DFT results

We ran r2SCAN+rVV10 on C<sub>7</sub>H<sub>2</sub>NBr<sub>2</sub>Cl (P2<sub>1</sub>/m, No. 11) and found that its electron density of states mass is 5.9 m_e, its effective density of conduction states at 300 K is 3.6e+20 per cm³, its distance to the next conduction band is 0.00 eV, its hole mass is 2.3 m_e, its hole density of states mass is 2.6 m_e and its effective density of valence states at 300 K is 1e+20 per cm³.
We ran DFT (r2SCAN) on V4C3S (P63/mmc) and found that its electrons per atom (filled shells, V 3d) is 3.8, its band centre from the Fermi level (filled shells, V 3d) is -3.42 eV, its electrons per atom (filled shells, C 2p) is 3.3, its band centre from the Fermi level (filled shells, C 2p) is -4.58 eV, its electrons per atom (filled shells, S 3p) is 4.6 and its band centre from the Fermi level (filled shells, S 3p) is -5.64 eV.
When LiGdNiGe (F-43m) is calculated with DFT (r2SCAN), the electron density of states mass is 3.1 m_e, the effective density of conduction states at 300 K is 1.3e+20 per cm³, the distance to the next conduction band of its spin is 0.82 eV, the hole mass is 0.40 m_e, the hole density of states mass is 1.8 m_e and the effective density of valence states at 300 K is 6.2e+19 per cm³.
We ran DFT (r2SCAN) on Sc<sub>2</sub>TiAs<sub>3</sub> (I4/mmm, No. 139) and found that its hydrostatic bulk modulus is 99.0 GPa.